We ran r²SCAN+rVV10 on rhombohedral BrNNb (R-3m) and found that its density is 5.93 g cm⁻³, its E_compound − E_competing phases is 24 meV atom⁻¹, its E_coh is 5.53 eV atom⁻¹ and its electronic DOS g(E_F) is 0.28 per eV per atom.

When orthorhombic potassium titanium selenide K2TiSe3 (Cmc2_1) is calculated with DFT (PBE), the density is 3.23 g cm⁻³ and the E_coh is 3.73 eV atom⁻¹.

When rhombohedral calcium copper arsenide CaCu4As2 (R-3m) is calculated with r2SCAN meta-GGA, the density is 6.65 g cm⁻³, the E_compound − E_competing phases is 15 meV atom⁻¹, the E_coh is 3.75 eV atom⁻¹ and the electronic DOS g(E_F) is 0.19 per eV per atom.

We ran r2SCAN meta-GGA on NaAuF6 (R-3) and found that its density is 4.86 g cm⁻³, its E_compound − E_competing phases is -182 meV atom⁻¹ and its E_coh is 2.85 eV atom⁻¹.

When tetragonal tantalum niobium telluride TaNbTe (P4/nmm) is calculated with DFT (PBE), the density is 9.85 g cm⁻³, the E_compound − E_competing phases is -3 meV atom⁻¹, the E_coh is 6.13 eV atom⁻¹ and the electronic DOS g(E_F) is 1.05 per eV per atom.

When orthorhombic BLi2N2 (Immm) is calculated with r2SCAN meta-GGA, the density is 1.52 g cm⁻³ and the E_coh is 4.35 eV atom⁻¹.

When rhombohedral ordered TaTe0.5Se1.5 (R3m) is calculated with rev-vdW-DF2, the density is 8.73 g cm⁻³, the E_compound − E_competing phases is 20 meV atom⁻¹ and the electronic DOS g(E_F) is 0.97 per eV per atom.

When monoclinic Al2Li2S3Se (Pc) is calculated with r2SCAN meta-GGA, the density is 2.44 g cm⁻³, the E_compound − E_competing phases is 1 meV atom⁻¹ and the E_coh is 4.14 eV atom⁻¹.

We ran r2SCAN meta-GGA on gamma-In2S3 and found that its density is 4.58 g cm⁻³, its E_compound − E_competing phases is 42 meV atom⁻¹ and its E_coh is 3.46 eV atom⁻¹. Experiment gives it a density of 4.75 g/cm³ (γ, layered, stabilised with As). Experiment gives In2S3 (I41/amd) a cohesive energy of 3.45 eV per atom (heats of formation).

When spinel CdCr2Se4 is calculated with DFT (PBE), the density is 5.52 g cm⁻³, the E_compound − E_competing phases is -7 meV atom⁻¹ and the E_coh is 3.35 eV atom⁻¹. Experimentally, CdCr2Se4 (Fd-3m) has a density of 5.675 g/cm³ (spinel, 298 K).

When triclinic silver gold chloride Ag2AuCl5 (P-1) is calculated with r2SCAN meta-GGA, the density is 4.80 g cm⁻³, the E_compound − E_competing phases is 65 meV atom⁻¹ and the E_coh is 2.43 eV atom⁻¹.

When monoclinic cesium iron molybdenum bromide CsFeMoBr6 (C2) is calculated with r²SCAN+U, the density is 4.28 g cm⁻³ and the E_compound − E_competing phases is 142 meV atom⁻¹.

When rhombohedral B7Cl3O9 (R3) is calculated with r2SCAN meta-GGA, the density is 1.05 g cm⁻³, the E_compound − E_competing phases is 31 meV atom⁻¹ and the E_coh is 6.04 eV atom⁻¹.

We ran r²SCAN+U on LiFe(PO4)F (P-1) and found that its density is 3.37 g cm⁻³ and its E_compound − E_competing phases is -16 meV atom⁻¹.

We ran r²SCAN+U on trigonal MgNiO6Te (P-31c) and found that its density is 5.37 g cm⁻³ and its E_compound − E_competing phases is 56 meV atom⁻¹.

When orthorhombic intermetallic LuGa2 (Imma) is calculated with r2SCAN meta-GGA, the density is 9.18 g cm⁻³, the E_compound − E_competing phases is -22 meV atom⁻¹, the E_coh is 3.97 eV atom⁻¹ and the electronic DOS g(E_F) is 0.43 per eV per atom.

When La2Ac3Te3 (P63/mcm) is calculated with r²SCAN+rVV10, the density is 8.14 g cm⁻³, the E_coh is 4.71 eV atom⁻¹ and the electronic DOS g(E_F) is 0.56 per eV per atom.

We ran r²SCAN+rVV10 on trigonal magnesium bromide MgBr2 (P-3m1) and found that its density is 3.85 g cm⁻³ and its E_coh is 3.30 eV atom⁻¹. Experiment gives it a density of 3720 kg/m³, or 3.72 g/cm³ (298 K) and a cohesive energy of 3.12 eV per atom (heats of formation).

We ran r2SCAN meta-GGA on tetragonal intermetallic MnBe3 (P4/mmm) and found that its density is 3.93 g cm⁻³, its E_compound − E_competing phases is 72 meV atom⁻¹, its E_coh is 3.77 eV atom⁻¹ and its electronic DOS g(E_F) is 0.32 per eV per atom.

When cubic lithium palladium bromide Li6PdBr8 (Fm-3m) is calculated with r2SCAN meta-GGA, the density is 3.97 g cm⁻³, the E_compound − E_competing phases is 21 meV atom⁻¹ and the E_coh is 3.07 eV atom⁻¹.

When trigonal chromium iron germanide Cr3Fe5Ge3 (P3m1) is calculated with DFT (PBE), the density is 8.09 g cm⁻³, the E_compound − E_competing phases is 83 meV atom⁻¹, the E_coh is 4.40 eV atom⁻¹ and the electronic DOS g(E_F) is 0.85 per eV per atom.

When monoclinic thallium bismuth iodide Tl3BiI6 (C2/m) is calculated with r²SCAN+rVV10, the density is 6.21 g cm⁻³, the E_compound − E_competing phases is 51 meV atom⁻¹ and the E_coh is 2.43 eV atom⁻¹.

When tetragonal copper nickel indium sulfide CuNi2InS4 (I-42m) is calculated with r2SCAN meta-GGA, the density is 4.68 g cm⁻³ and the E_coh is 3.92 eV atom⁻¹.

We ran r²SCAN+U on monoclinic sodium molybdenum fluoride Na2MoF6 (C2/m) and found that its density is 2.47 g cm⁻³ and its E_compound − E_competing phases is 51 meV atom⁻¹.